1. CH3N(CH2)CH3/Co(0001): RPBE//rev-vdW-DF2 (remark: the same calculation in rev-vdW-DF2 missed its lab check) E_form (ref. CH4(g), NH3(g), H2(g)) 3.85 eV
2. amorphous In-Zn-O with In:Zn = 1:5, In atom (bonded to 5 O; 2.88 Å from the defect) at an O vacancy holding one H (charge +1; as H on metal; the missing O was bonded to 3 In; nearest metals In at 2.1 Å, In at 2.2 Å, In at 2.9 Å, In at 3.5 Å and Zn at 3.6 Å): HSE06 on r2SCAN geometries (remark: such values missed their lab check, which had only other elements; a learned potential made the glass) QCC C_Q for In-115 287 MHz
3. amorphous In-Ga-Zn oxide (In:Ga:Zn = 2:1:2), In atom (neighbours O at 2.10, 2.11, 2.17, 2.24 and 2.25 Å; nearest metal In at 3.10 Å; 3.14 Å from the defect) at an O vacancy (charge +1; the missing O was bonded to 2 Ga and 1 Zn; nearest metals Ga at 1.7 Å, Zn at 2.0 Å, Ga at 2.3 Å, Zn at 3.0 Å and In at 3.1 Å): HSE06 on r2SCAN geometries (remark: not checked against measurements; a learned potential made the glass; it may ionize in a larger cell; this method's Ga and In couplings were 30 to 70% too small in two measured radicals; the isotropic part lacks core polarization; this form is never the stable one in HSE06) isotropic hyperfine interaction with the indium-115 nucleus 92.0 MHz, ¹¹⁵In A-tensor principal value (smallest by absolute value) 91.0 MHz, ¹¹⁵In A-tensor principal value (middle by absolute value) 91.0 MHz, A_max(¹¹⁵In) (hyperfine principal value of largest magnitude) 93.0 MHz
4. fluorite calcium difluoride, H_i migration, path: the lowest for long-range travel, charge +1: HSE06 (remark: not checked against measurements) lowest eigenvalue of the saddle-point elastic dipole tensor relative to the orientation-averaged ground state (positive for lattice expansion) -1.2 eV, ΔP2 (ΔP1 ≤ ΔP2 ≤ ΔP3), principal values of the saddle-point elastic dipole minus the orientation-averaged ground-state dipole, positive = expansive -0.4 eV, largest principal value of the saddle-point elastic dipole tensor relative to the orientationally averaged ground-state dipole tensor (positive for lattice expansion) 2.9 eV
5. In-Ga-Zn oxide (amorphous, 1:3:6 metal atomic ratio), O atom (neighbours Ga at 1.83 Å (which has 3 O), Zn at 2.04 Å (4 O), Zn at 2.12 Å (4 O), Zn at 2.21 Å (3 O); 2.49 Å from the defect) at an O vacancy (charge 0; the missing O was bonded to 1 Ga and 3 Zn; nearest metals Zn at 1.4 Å, Zn at 1.6 Å, Zn at 2.0 Å, Ga at 2.5 Å and Zn at 2.9 Å): LAK on r2SCAN geometries (remark: such values missed their lab check; a learned potential made the glass) C_Q (e²qQ/h) of ¹⁷O -4.54 MHz, electric field gradient asymmetry parameter 0.32
6. RuO(OH)/Ru(0001): r2SCAN+rVV10//rev-vdW-DF2 (remark: the same calculation in rev-vdW-DF2 missed its lab check) ΔEf (vs. Ru(s), H2O(g), H2(g)) 0.33 eV
7. α-quartz silicon(IV) oxide, Se incorporated on the O sublattice, charge -1, spin 1/2, about C1 symmetry, nucleus: O with 2 Si at 1.59 to 1.67 Å, 1.67 Å from the atom with the most spin: HSE06 (remark: this charge is never the stable one) local p-channel spin population (PAW-sphere projection) 0.008 electrons
8. diamond (carbon), single vacancy, spin-3/2 center with charge -1 and near-Td symmetry: HSE06 (remark: such values missed their lab check; not corrected for spin contamination; values under 150 MHz may be the supercell's) DSS 0.00 MHz, absolute value of the rhombic ZFS parameter E (spin-spin part) 0.00 MHz